Computed values

[HSE] A15 Mo₃Ir: electronic DOS in a window of about ±0.2 eV centered on the Fermi energy = 0.811 states/eV per atom
[vdW-DF] La-Au compound LaAu (No. 63): electronic DOS in a window of about ±0.2 eV centered on the Fermi energy = 0.818 states/eV per atom, average electron speed at the Fermi level = 4.222 10⁵ m/s
[GGA-PBEsol] Nb-W compound NbW₅ (No. 164): electronic DOS in a window of about ±0.2 eV centered on the Fermi energy = 0.384 states/eV per atom, arithmetic mean of the Voigt and Reuss shear moduli = 142.4 GPa, Hill Young's modulus EH = 368.7 GPa, single-crystal elastic constant C11 = 483.0 GPa, single-crystal elastic constant C12 = 203.4 GPa, single-crystal elastic constant C13 = 211.5 GPa
[HSE] La-Mg-Ni-Ga compound LaMgNi₂Ga₂ (No. 164), at 9 GPa: electronic DOS in a window of about ±0.2 eV centered on the Fermi energy = 0.436 states/eV per atom
[HSE] V-W-Ir-Pt compound VWIrPt (No. 47): electronic DOS in a window of about ±0.2 eV centered on the Fermi energy = 0.349 states/eV per atom, average electron speed at the Fermi level = 7.585 10⁵ m/s, arithmetic mean of the Voigt and Reuss shear moduli = 188.3 GPa, Hill Young's modulus EH = 473.8 GPa, Hill-averaged Poisson ratio = 0.258, longitudinal acoustic velocity (polycrystalline average) = 5.647 km/s
[r²SCAN-L] LaPt4Al3 (R-3m), +1.5% biaxial strain in the (11-20) plane: electronic DOS in a window of about ±0.2 eV centered on the Fermi energy = 0.266 states/eV per atom
[GGA-PBEsol] Au-Cu compound Au₂Cu₃ (No. 139), at 12 GPa: electronic DOS in a window of about ±0.2 eV centered on the Fermi energy = 0.279 states/eV per atom
[rSCAN] Ge₅C₃ (No. 115): electronic DOS in a window of about ±0.2 eV centered on the Fermi energy = 0.225 states/eV per atom
[DFT-LDA] TiVN (P4/mmm): electronic DOS in a window of about ±0.2 eV centered on the Fermi energy = 0.781 states/eV per atom, average electron speed at the Fermi level = 2.813 10⁵ m/s
[HSE] Ti-Mo-Ir compound Ti₃MoIr₂ (No. 65): electronic DOS in a window of about ±0.2 eV centered on the Fermi energy = 0.191 states/eV per atom, arithmetic mean of the Voigt and Reuss shear moduli = 125.9 GPa, Hill Young's modulus EH = 321.0 GPa, Hill-averaged Poisson ratio = 0.275, longitudinal acoustic velocity (polycrystalline average) = 5.898 km/s, polycrystalline transverse sound velocity = 3.287 km/s
[WC] AgYScAl (F-43m), on the lattice of MgYScAl: electronic DOS in a window of about ±0.2 eV centered on the Fermi energy = 0.856 states/eV per atom, average electron speed at the Fermi level = 2.639 10⁵ m/s
[r²SCAN+SOC] Ca-Mg-La compound CaMg₃La₂ (No. 123): electronic DOS in a window of about ±0.2 eV centered on the Fermi energy = 0.847 states/eV per atom
[r²SCAN+SOC] Zn-Sc-Pd compound Zn₂ScPd₃ (No. 123): electronic DOS in a window of about ±0.2 eV centered on the Fermi energy = 0.299 states/eV per atom
[SG4] La-Pt-Zn compound LaPt₄Zn (No. 187): electronic DOS in a window of about ±0.2 eV centered on the Fermi energy = 0.688 states/eV per atom
[r²SCAN+D3(BJ)] Ba₂CuO₂F₂ (No. 139), [110], [001] shear strain component = +3.6%: electronic DOS in a window of about ±0.2 eV centered on the Fermi energy = 0.105 states/eV per atom, E(ε) − E(0) = 1.661 meV atom⁻¹, τ = 0.937 GPa
[mBEEF] Ti4MoWC4 (Pm), +1.5% biaxial strain in the (001) plane: electronic DOS in a window of about ±0.2 eV centered on the Fermi energy = 0.316 states/eV per atom